DFT results

The Sb 3d5/2 core level of trirutile-type nickel(II) antimonate was studied in r2SCAN+U, where its binding energy E_B (E_VBM = 0) equals 528.50 eV.
Within r²SCAN, CaZrGe2O7 in C2 (remark: signs depend on the cell's orientation) is found to have a Pockels coefficient r43 of -4.60 pm/V, a Pockels coefficient r41 of 3.71 pm/V, a Pockels coefficient r32 of -1.80 pm/V, a Pockels coefficient r61 of 1.14 pm/V, a Pockels coefficient r52 of 1.09 pm/V and a Pockels coefficient r63 of 0.64 pm/V.
Within r2SCAN+U, strontium cobalt indium oxide (Sr3CoInO6) in R-3c is found to have a vibrational free energy at 50 K of 57 meV atom⁻¹, a vibrational free energy at 100 K of 55 meV atom⁻¹, a vibrational free energy at 200 K of 45 meV atom⁻¹, a vibrational free energy at 298 K of 27 meV atom⁻¹, a vibrational free energy at 600 K of -67 meV atom⁻¹ and a vibrational free energy at 1000 K of -248 meV atom⁻¹.
Within r2SCAN+rVV10 and r2SCAN, AgMgGaTe3 in Cm (remark: signs depend on the cell's orientation) is found to have a d31 of 1.2 pC/N, a d32 of 0.5 pC/N, a d33 of -2.1 pC/N and a d35 of -1.4 pC/N.
Within r2SCAN+rVV10 and r2SCAN, CuC3N3H4Br in P-1 is found to have a dimensionless Fröhlich coupling strength for electrons of 4.31, a stabilisation energy of the electron polaron of 92 meV, a Fröhlich coupling constant α for holes of 7.40 and an average longitudinal optical (LO) phonon energy of 19 meV.
C8H12Br4 in P21/c was studied in r2SCAN+rVV10, where its highest lattice vibrational frequency equals 3154 cm^-1, its ⟨ω_ph⟩ equals 1133 cm^-1, its first-moment Debye temperature equals 2173 K, its largest phonon band gap equals 1579 cm^-1, its zero-point energy (ZPE) equals 210.6 meV atom⁻¹ and its constant-volume specific heat capacity at 298 K equals 0.540 kJ/(kg K).
La4SbTe2Se in P2/m (evaluated at temperature T = 600 K) was studied in r2SCAN+rVV10, where its third-order anharmonic force in classically sampled thermal configurations as a percent of the harmonic force equals 25, its percent 4-phonon contribution to τ⁻¹ of heat-carrying phonons equals 21 and its percent of lattice heat conduction due to interband phonon tunneling equals 4.
barium iron platinum oxide (Ba3Fe2PtO9) in P6_3mc was studied in r2SCAN+U (remark: may be too low, without LO-TO splitting), where its highest lattice vibrational frequency equals 684 cm^-1.
Within r2SCAN + SOC, electrons in LiSrBi in Pnma (remark: The undoped crystal's own electrons and holes change the coefficient by 10 μV/K or more up to 10¹⁸ per cm³ at 600 K and up to 10¹⁹ at 900 K, and the second set's often at heavier doping and lower temperature too. Those values hang on the gap, and on giving electrons and holes the same relaxation time. r2SCAN usually makes a gap too narrow. HSE06 gives these bands a gap of 0.50 eV) is found to have a maximum S²σ/τ at 300 K of 11 ×10¹⁰ W/(m K² s), a maximum S²σ/τ at 600 K of 32 ×10¹⁰ W/(m K² s) and a maximum S²σ/τ at 900 K of 52 ×10¹⁰ W/(m K² s).
Electron transport in ReO3-type scandium(III) fluoride was studied in r2SCAN + SOC, where its S at carrier concentration 1e+18 cm⁻³ and T = 300 K equals -747 uV/K, its S at carrier concentration 1e+19 cm⁻³ and T = 300 K equals -549 uV/K, its S at carrier concentration 1e+20 cm⁻³ and T = 300 K equals -352 uV/K and its S at carrier concentration 1e+21 cm⁻³ and T = 300 K equals -162 uV/K.
Within HSE06 + SOC, electron transport in lanthanum hafnium oxide (La2HfO5) in Pnma is found to have a maximum PF/τ at 300 K with a Seebeck coefficient of at least 100 μV/K in magnitude of 2.9 ×10¹⁰ W/(m K² s) and a maximum PF/τ at 600 K with a Seebeck coefficient of at least 100 μV/K in magnitude of 9.2 ×10¹⁰ W/(m K² s).
LaCo13 in Fm-3c was studied in PBEsol, where its minority-spin electron-phonon coupling constant λ equals 1.16 and its minority-spin transport electron-phonon coupling constant equals 1.15.
Within r2SCAN+U, V2OF5 in P1 is found to have a nearest-neighbour bond length d(V–O) of 1.64 Å and a nearest-neighbour bond length d(V–F) of 1.91 Å.
Within r2SCAN+rVV10, cadmium aluminum chloride (CdAlCl4) in P-1 is found to have a volume of 27 Å^3/atom.
Within r²SCAN, Ca3Si9B36C in R3m is found to have a mean force-constant self-term for Ca of 105 N/m, a mean force-constant self-term for Si of 281 N/m, a mean force-constant self-term for B of 336 N/m and a mean force-constant self-term for C of 463 N/m.
Electrons in Ba3Ge2N2 in P21/m was studied in r2SCAN + SOC (remark: The undoped crystal's own electrons and holes change the coefficient by 10 μV/K or more up to 10²¹ per cm³ at 300 K, up to 10²¹ at 600 K and up to 10²¹ at 900 K, and the second set's often at heavier doping and lower temperature too. Those values hang on the overlap, and on giving electrons and holes the same relaxation time. r2SCAN can close a real gap. HSE06 gives these bands no gap), where its maximum S²σ/τ at 300 K equals 0.32 ×10¹⁰ W/(m K² s), its maximum S²σ/τ at 600 K equals 1.5 ×10¹⁰ W/(m K² s) and its maximum S²σ/τ at 900 K equals 3.6 ×10¹⁰ W/(m K² s).